DFT results

BiAsO3 (P21/m) by a calculation of effective masses (r2SCAN on HSE06's structure, without spin-orbit coupling) => abs(E_c↑ − E_c↓) 0.00 eV, energy separation to the next conduction band at the CBM 1.07 eV, smallest energy separation to the next band among states near the valence band maximum 0.00 eV, minimum eigenvalue of the hole effective-mass tensor 0.68 mₑ, m_h* along the heaviest direction 9.19 mₑ, depth of the highest opposite-spin valence state below the valence band maximum 0.00 eV
AgCuP4 (P21), temperature: 600, carriers: holes, doping: 19 by AMSET, without screening, in r2SCAN with spin-orbit coupling => μ_p at 600 K from AMSET 132 cm2/V·s, Seebeck coefficient calculated with AMSET at 600 K and a hole concentration of 10¹⁹ cm⁻³ 484 uV/K, p-type PF_max (AMSET, 600 K) 89.9 μW/(cm K²)
CrO2 (Pbcn) by r2SCAN+U => calculated E_gap 0.00 eV
ZnMg2S3 (Cc) by HSE06 => calculated E_gap 4.12 eV
GaCsP2 (P21) by r²SCAN => incompressibility 35 GPa
Ba5La3Zn3TaO15 (P63mc) by r²SCAN => average volume per atom 15.9 Å^3/atom
Si5O13C2 (C2) by r2SCAN+rVV10 => E_f -2.44 eV atom⁻¹
Ni3Sr4H12 (Im-3m) by r²SCAN (remark: the magnetic order is undecided) => maximum local moment m_max 0.25 μB, μ_0M 0.00 T, modulus of the electron spin polarization P(E_F) 1 %, ferromagnetic stabilization energy relative to the lowest competing magnetic order 2 meV per magnetic atom
LiCaTiTaO6 (P-1) by r²SCAN => E_f -3.17 eV atom⁻¹
Be4CuO5 (P42/mmc) by r2SCAN+U => E_f -2.58 eV atom⁻¹
NiCo3Mn4 (Im-3m) by r²SCAN => shear elastic modulus 111 GPa, elastic modulus (E) 280 GPa
D03 NiFe3 by r²SCAN => incompressibility 187 GPa